First-principles data

| Crystal | Space group | System | Functional | Remark | Result |
|---|---|---|---|---|---|
| W3ReO12 | P4/mmm | - | r²SCAN | doubtful | density of states within about 0.4 eV of the Fermi energy 0.113 states/eV per atom |
| tetragonal MoGe2 | - | neutral point defect C_i, 27-atom cell | r²SCAN | - | density of states within about 0.4 eV of the Fermi energy 0.238 states/eV per atom |
| Si4Ge3Sn | P3m1 | - | WC | - | density of states within about 0.4 eV of the Fermi energy 0.085 states/eV per atom |
| MnS | Fm-3m | point defect Cd_Mn, 1 in 16 | PBEsol | not the ground state | density of states within about 0.4 eV of the Fermi energy 0.575 states/eV per atom; DOS spin polarization near E_F -13.77 %; total spin moment per cell 64.13 μ_B; maximum atom-resolved spin moment 3.780 μ_B |
| Be12Ti | I4/mmm | neutral Be vacancy (14-fold site), 52-atom cell | LDA | - | density of states within about 0.4 eV of the Fermi energy 0.229 states/eV per atom |
| Hf2TiC3 | I4/mmm | neutral point defect C_i, 30-atom cell | PBEsol | - | density of states within about 0.4 eV of the Fermi energy 0.189 states/eV per atom |
| VNbO4 | Pmn21 | - | r2SCAN+rVV10 | - | density of states within about 0.4 eV of the Fermi energy 0.385 states/eV per atom; DOS spin polarization near E_F 62.71 %; maximum atom-resolved spin moment 1.561 μ_B |
| LaIr2 | Fd-3m | Cu substituting for Ir, 25% Cu | WC | - | density of states within about 0.4 eV of the Fermi energy 0.738 states/eV per atom |
| HfZrTiN3 | P3m1 | S substituting for N (next to 3 Hf and 3 Zr), 8.33% S | r²SCAN | - | density of states within about 0.4 eV of the Fermi energy 0.356 states/eV per atom |
| LiFeP | P4/nmm | point defect Cl_P, 1 in 8 | PBE | - | density of states within about 0.4 eV of the Fermi energy 0.441 states/eV per atom |
| MoN | Amm2 | under -3% of biaxial strain in the (10-10) plane | PBE | - | density of states within about 0.4 eV of the Fermi energy 0.515 states/eV per atom |
| Si2CGe | P-4m2 | under -1% of biaxial strain in the (001) plane (on the ordered crystal's own axes) | PBE | - | density of states within about 0.4 eV of the Fermi energy 0.192 states/eV per atom |
| WMo2ReS8 | - | Nb substituting for Mo (site 2 of 2) in a sheet, 16.7% Nb | PBE | - | density of states within about 0.4 eV of the Fermi energy 0.172 states/eV per atom |
| Ti8N5 | P-4m2 | neutral N vacancy (site 3 of 4), 26-atom cell | LDA | - | density of states within about 0.4 eV of the Fermi energy 0.639 states/eV per atom |
| Ba2CoMnO5 | P4/mmm | - | LDA+U | doubtful | density of states within about 0.4 eV of the Fermi energy 0.298 states/eV per atom; DOS spin polarization near E_F -44.96 % |
| GeSb | P63/mmc | - | PBEsol | - | density of states within about 0.4 eV of the Fermi energy 0.484 states/eV per atom |